DFT results

Compound & Space group & System & Theory & Remark & Ionisation potential at the HSE06 level [eV] & E_vac − E_C (HSE06) [eV] \\
\hline
NO6Ta3 & Cm, monoclinic & (010) surface plane, against: GaAs & HSE06, as a correction to r²SCAN+rVV10 & a learned potential puts a cut that couldn't be used 0.17 J/m² lower & 7.47 & 4.29 \\